Computed values

When Rb₃AuPb₄ in Pmmn, No. 59 is calculated with DFT-r2SCAN, the formation energy is -0.37 eV/atom.

We ran DFT-r2SCAN on B-tantalum pentoxide and found that its formation energy is -3.09 eV/atom. In the lab, Ta2O5 (β) shows a formation enthalpy of -489 kcal/mol (powder, 298.15 K, combustion bomb calorimetry).

When Li₂ScCuAs₂ in P3m1, No. 156 is calculated with DFT-r2SCAN, the formation energy is -0.90 eV/atom.

We ran r2SCAN+rVV10 on lutetium chloride in P6₃/mmc, No. 194 and found that its formation energy is -2.50 eV/atom. Experiment gives LuCl3 (C2/m) a formation enthalpy of -2.45 eV/atom (298 K, critical evaluation of experiments).

We ran DFT-r2SCAN on UPt₂Ge₂ in P4/nmm, No. 129 and found that its formation energy is -0.75 eV/atom.

We ran DFT-r2SCAN on palladium tetrafluoride in Cmce, No. 64 and found that its formation energy is -1.28 eV/atom.

We ran DFT-r2SCAN on sodium pyrosilicate in P1, No. 1 and found that its formation energy is -2.36 eV/atom. Measurements on Na6Si2O7 (phase not stated) find a formation enthalpy of -2.4755 eV/atom (298 K).

We ran DFT-r2SCAN on Rb₂OsAs₂ in Ibam, No. 72 and found that its formation energy is -0.32 eV/atom.

We ran DFT-PBE on WCoSi in Cmcm, No. 63 and found that its formation energy is -0.41 eV/atom.

We ran DFT-r2SCAN on Na₁₁Mn₈(AsO₄)As₈ in P2, No. 3 and found that its formation energy is -0.94 eV/atom.

We ran DFT-PBE on zinc indium selenide in I-4, No. 82 and found that its formation energy is -0.60 eV/atom.

When MgCd₂Bi₂ in C2/c, No. 15 is calculated with DFT-PBEsol, the formation energy is -0.04 eV/atom.

When HfTa₂Ni₂Si₃ in Cmcm, No. 63 is calculated with DFT-PBE, the formation energy is -0.73 eV/atom.

When Na₃Ag₂Cu(CN)₆ in C2/m, No. 12 is calculated with DFT-r2SCAN, the formation energy is -0.03 eV/atom.

We ran DFT-PBE on Ti3GaB4 in P-6m2 and found that its formation energy is -0.92 eV/atom.

When ScWC in P4/nmm is calculated with DFT-PBE, the formation energy is 0.22 eV/atom.

When Ta4V5Cr3 in P-6m2 is calculated with DFT-r2SCAN, the formation energy is -0.08 eV/atom.

When NaScS₂ in R-3m, No. 166 is calculated with r2SCAN+rVV10, the formation energy is -2.04 eV/atom.

We ran DFT-r2SCAN on SbCl₂F₃ in Cm, No. 8 and found that its formation energy is -1.78 eV/atom.

When Tl₅ScO₄ in P2/c, No. 13 is calculated with r2SCAN+rVV10, the formation energy is -1.42 eV/atom.

We ran DFT-r2SCAN on LiBe₃AlO₅ in P6₃mc, No. 186 and found that its formation energy is -2.94 eV/atom.

We ran r2SCAN+rVV10 on CsTaAs2 in I-42d and found that its formation energy is -0.35 eV/atom.

When rubidium lithium molybdate in P6₃, No. 173 is calculated with DFT-r2SCAN, the formation energy is -2.31 eV/atom.

We ran DFT-r2SCAN on LaLu₃O₆ in Pmc2₁, No. 26 and found that its formation energy is -3.75 eV/atom.